Simulation summary

At the PBE level, LiMg (P-3m1) (SL with (m, n) = (2, 2)) shows a near-Fermi-level density of states (DOS, window half-width ≈ 0.4 eV) of 0.459 states/eV per atom.
According to r2SCAN+D4, AIS (P-4m2) (remark: doubtful: it includes the strain energy of another functional's geometry) has an E_form of -0.60 eV/atom.
At the PET-OMat-S (machine-learned potential) level, Ni3SeS (R3) (SL with (m, n) = (1, 1)) shows a V/N of 14.2 Å³ per atom.
At the PET-OMAD-S (machine-learned potential) level, TiZrN2 (P-6m2) shows an E_form of -1.85 eV/atom.
At the SCAN level, CoCuIn (P3m1) shows a near-Fermi-level density of states (DOS, window half-width ≈ 0.4 eV) of 0.652 states/eV per atom, a DOS spin polarization near E_F of -43.46 % and a maximum spin magnetic moment on a single atom of 1.589 μB.
At the PET-OMAD-S (machine-learned potential) level, MoWRe6 (P-6m2) (SL with (m, n) = (2, 2)) shows an E_form of 0.11 eV/atom.
According to HSE03, a sheet of CdCl2 has an electron affinity χ of 3.64 eV.
According to PBE+D3(BJ), MoTaS4 (P-6m2) has an E_form of -1.09 eV/atom.
According to SevenNet-l3i5 (machine-learned potential), NiPdAgSn (P4/mmm) (SL with (m, n) = (2, 2)) (remark: doubtful: it relaxed to a cell whose proportions differ from the given one's by over 8%) has a K_0 of 130 GPa.
At the PBE+D3(BJ) level, an atomically thin sheet of NbSeTe (180°-twisted bilayer, Se-on-Te stacking) shows a near-Fermi-level density of states (DOS, window half-width ≈ 0.2 eV) of 1.031 states/eV per atom and an adhesion energy between the two layers of 0.410 J m-2.
At the rSCAN level, CsTaSe3 (P63mc) shows a calculated VBM–CBM gap of 0.26 eV.
At the PBE+D3(BJ) level, a sheet of HfSeTe shows a workfunction of 4.75 eV.
At the LDA+U level, Co2Zn2O2TeSe (P3m1) (SL with (m, n) = (1, 1)) (remark: doubtful: the average over energy may be far from the value at the Fermi level itself, and can even change the other way) shows a near-Fermi-level density of states (DOS, window half-width ≈ 0.4 eV) of 0.317 states/eV per atom.
At the PBE level, AlInMnNi (P4/mmm) (SL with (m, n) = (4, 4)) shows a mass density of 7.268 g/cc, an avg. NN distance r_NN of 2.639 angstrom, an a-axis length of 2.928 angstrom, a lattice parameter c of 27.23 angstrom, an average distance from Al to its 13 nearest neighbors of 2.701 angstrom and an average distance from In to its 13 nearest neighbors of 2.900 angstrom.
At the PBEsol level, PtAg4 (R-3m) shows an E_form of -0.02 eV/atom.
According to LDA, Co3Ni (Imm2) has a near-Fermi-level density of states (DOS, window half-width ≈ 0.4 eV) of 1.048 states/eV per atom, a DOS spin polarization near E_F of -52.45 % and a maximum spin magnetic moment on a single atom of 1.600 μB.